compound	space group	method	width of hyperbolic range [eV]	mean interband ε2 from 800 to 2500 nm
monoclinic GaZn3Rh2Ca2	No. 8	r2SCAN	0.00	43